Computed values

## Ba3SnO4 in Pmn21, interstitial H
the study of a defect (r2SCAN, against HSE06's band edges) results
formation energy of the defect with the Fermi level at mid-gap, under growth conditions that favour it: 0.17 eV

## LaBa2AsO6 in Fm-3m
GGA-PBEsol results
volume per atom: 15 A^3/atom

## CdZrAs2O8 in I-4m2, (100) slab
band alignment (HSE06, as a correction to r2SCAN+rVV10) results
HSE06 limiting injection barrier from Si: 0.69 eV
hole barrier height from Si (HSE06, most stable facet): 3.39 eV
ΔE_c relative to Si (HSE06, lowest-energy surface): 0.69 eV

## Zn2La4N in C2/m, (31-1) slab
r²SCAN results
work function: 2.6 eV

## BaTe2O6 in Cmcm
r²SCAN results
calculated bandgap: 2.5 eV

## ZnSb4Te7 in P-3m1
vdW-DF3-opt2 results
volumetric mass density: 6.47 g/cc
signed distance to the hull of all other phases (positive above): 35 meV/atom

## Cd2OS in Pna21
r2SCAN+rVV10 results
E_form: -1.0 eV atom⁻¹

## SnCa2Br6 in R-3m
r2SCAN+rVV10 results
calculated bandgap: 2.5 eV

## Nb6PbCs2Cl18 in R-3, (01-12) slab
the study of adsorption in HSE06+D4 (starting from r2SCAN+rVV10's structures) results
adsorption energy E_ads of CO calculated using HSE06 with the D4 dispersion correction: -0.25 eV

## Hf5ScN6 in C2/m
GGA-PBEsol results
E_form: -1.9 eV atom⁻¹

## Ta3TeI3Br4 in P3m1
rev-vdW-DF2 results
volumetric mass density: 7.08 g/cc
signed distance to the hull of all other phases (positive above): 12 meV/atom

## β-dialuminum tritelluride
HSE results
calculated bandgap: 2.5 eV
experiment: Al2Te3 (phase not stated): band gap 2.5 eV

## CuLu8Ge3O20 in P1
r²SCAN results
compression modulus: 94 GPa

## BaSr3Ti4O12 in I4mm, In on Ti's site
the study of a defect (r2SCAN, against HSE06's band edges, with one trapped carrier's self-interaction removed) results
formation energy of the defect with the Fermi level at mid-gap, under growth conditions that favour it: 0.39 eV

## BiSbS3 in Pnma
r2SCAN+rVV10 results
volume per atom: 25 A^3/atom

## Ba2PbAs2O8 in R-3m
GGA-PBEsol results
magnetic moment: 0.0 μ_B/atom